[DFT-PBEsol] YScGaN3 (space group P3m1), with the lattice vectors of YScInN3: average nearest-neighbor distance = 2.297 Å, average of the 6 shortest interatomic distances from the Ga site = 2.272 Å
[PBE+D3(BJ)] brucite MgH2O2 (space group P-3m1), ε = +1% along [11-20], all other strain components zero: average nearest-neighbor distance = 1.192 Å
[DFT-PBEsol] rock salt lanthanum monoselenide, (001) plane strained biaxially by +1.5%, remaining dimensions unchanged: average nearest-neighbor distance = 3.010 Å, shortest Se–neighbor distance in the first coordination shell = 3.010 Å, first-shell Se bond distance (max.) = 3.055 Å
[DFT-PBEsol] LuPdSb (space group F-43m), with the lattice vectors of LuNiSb: average nearest-neighbor distance = 2.678 Å, average of the 8 shortest interatomic distances from the Pd site = 2.678 Å